First-principles data

r2SCAN, from the Fermi surface predicts that AgTe3 (Im-3m) has an average unscreened plasma frequency of 6.53 eV.

r2SCAN, from the Fermi surface gives YSc3Ni4 (R-3m) an average unscreened plasma frequency of 4.65 eV.

r2SCAN, from the Fermi surface gives the aluminum selenide Al11Se16 (P-4m2, #115) an average unscreened plasma frequency of 2.24 eV.

r2SCAN, from the Fermi surface predicts that CsCl-type PdAl has an average unscreened plasma frequency of 8.32 eV.

r2SCAN, from the Fermi surface predicts that HfVMo (Imma) has an average unscreened plasma frequency of 4.08 eV.

r2SCAN, from the Fermi surface predicts that NiRhSn4 intermetallic (I422, #97) has an average unscreened plasma frequency of 4.64 eV.

PBEsol, from the Fermi surface gives Sc2Ni2Sn intermetallic (P4/mbm, #127) an average unscreened plasma frequency of 4.12 eV.

r2SCAN, from the Fermi surface gives Sc2Zn3 intermetallic (Cmcm, #63) an average unscreened plasma frequency of 3.80 eV.